According to DFT (r2SCAN), the (010) surface of AgCu5 [Cmmm] (5.5 Å film) has a work function of 4.6 eV.

At the hybrid DFT (HSE06) level, a (110) film of NbMo (about 9 Å thick, with Ti for the outermost Nb) shows a work function of 4.4 eV.

According to r2SCAN+SOC, the GaCu₂Y₂ (100) surface [Immm] (8.2 Å thick film) has a work function of 3.6 eV.

According to DFT (r2SCAN), the Cu₂PuSi₂ (100) surface [I4/mmm] (5.9 Å thick film) (remark: not the ground state) has a work function of 4.0 eV.